DFT results

r2SCAN predicts that tetragonal spinel copper manganite has a magnetic moment per atom of 0.0 μB per atom. rev-vdW-DF2 predicts that 3R-niobium diselenide in R3m has a magnetic moment per atom of 0.0 μB per atom.